DFT results

Compound; System; Theory; Remark; Gibbs free energy of the first transition state (B-O bond formation and H transfer) relative to the separated reactants at 25 °C [kJ/mol]
the aqueous cleavage of the B-O bond of B(OH)2-OSi(OH)3 (a cluster model of borosilicate glass) by H2O2 (keeping its O-O bond); 3 further explicit waters, etchant at 1 mol/L, associative path; ωB97M-V/C-PCM//B3LYP-D4; "this method missed its lab check; in ωB97M-V/SMD it lies below a neighboring minimum, so is no barrier from that side"; 50.0